Computed values

Crystal & Symmetry & Case & Functional & Result \\
\hline
Rh2In2Sn & P-3m1 & (10-10) surface, 11.5 Å film & v2-sregTM & DOS near E$_F$ (about ±0.2 eV) 0.572 states/eV per atom \\
Ru$_4$Ti$_3$W & #166 & (11-20) facet, d$_{slab}$ = 6.5 Å & GGA-PBEsol & workfunction 4.70 eV \\
O$_4$WZr & #141 & - & GGA-PBEsol & DOS near E$_F$ (about ±0.4 eV) 0.662 states/eV per atom; Voigt–Reuss–Hill shear modulus 97.22 GPa; Hill-averaged Young's modulus 262.1 GPa; elastic stiffness constant C$_{11}$ 462.4 GPa; elastic stiffness constant C$_{12}$ 197.9 GPa; elastic stiffness constant C$_{13}$ 186.6 GPa \\
marrite (AgAsPbS$_3$) & - & (001) facet, d$_{slab}$ = 7.3 Å & HISS+SOC & computed minimum direct energy gap 2.158 eV \\